Calculated properties

Al<sub>4</sub>N<sub>2</sub>PAs [P3m1], neutral Li interstitial (Li<sub>i</sub>), periodic cell with 32 atoms by EV93 → DOS within ~0.4 eV of E<sub>F</sub> 0.125 states/eV per atom
SnGe5C2 [Cm], Al substituting for C (next to 2 Ge and 2 Sn), 1 in 8 by r²SCAN → DOS within ~0.4 eV of E<sub>F</sub> 0.140 states/eV per atom
SnPtS2Te2 [P3m1] by DFT-LDA → DOS within ~0.4 eV of E<sub>F</sub> 0.311 states/eV per atom
Sc<sub>14</sub>HfTi [Amm2], neutral Hf self-interstitial (Hf<sub>i</sub>), periodic cell with 32 atoms by HSE → DOS within ~0.4 eV of E<sub>F</sub> 1.036 states/eV per atom
Zr6NO [R-3], As substituting for N, 1 in 4 by HSEsol → DOS within ~0.4 eV of E<sub>F</sub> 0.404 states/eV per atom
Hf4Zr8Ag3Au [I4/mmm] by GGA-PBEsol → DOS within ~0.4 eV of E<sub>F</sub> 0.832 states/eV per atom, energy of mixing ΔE<sub>mix</sub> (reference states: HfZr<sub>2</sub>Ag and HfZr<sub>2</sub>Au, both in space group P4/mmm) -1.211 meV per atom
Sc4SeS3 [Pm-3m], neutral Sc vacancy (next to 4 S and 2 Se), 32-atom cell by GGA-PBEsol → DOS within ~0.4 eV of E<sub>F</sub> 0.519 states/eV per atom
TiRh<sub>6</sub>Al<sub>5</sub> [Cmmm], neutral vacant Al site (VAl) (site 3 of 3), periodic cell with 36 atoms by r²SCAN+rVV10 → DOS within ~0.4 eV of E<sub>F</sub> 0.294 states/eV per atom